Simulation summary

Task: estimate the r2SCAN result for an O atom (bonded to 3 Ga; to 2 Ga without the defect; 3.89 Å from the defect) at an O vacancy holding one H (charge -1; as H on metal; the missing O was bonded to 1 In, 1 Ga and 1 Zn; nearest metals Ga at 1.8 Å, Zn at 2.1 Å, In at 2.3 Å, Zn at 2.9 Å and Zn at 3.2 Å) in low-density amorphous structure of InGaZnO4 at 5.24 grams per cubic centimetre (remark: not checked against measurements; a learned potential made the glass; it may ionize in a larger cell; metals trap two of the electrons, and in HSE06 such forms are almost never as stable as charge +1; without the cell's charged background, about 0.2 eV higher per unit of positive charge; with the core hole its sign may differ).
Answer: ΔEB(O 1s, initial state) with respect to the pristine-film O average -0.54 eV and initial-state ΔBE(O 1s) vs. the same atom without the defect 0.18 eV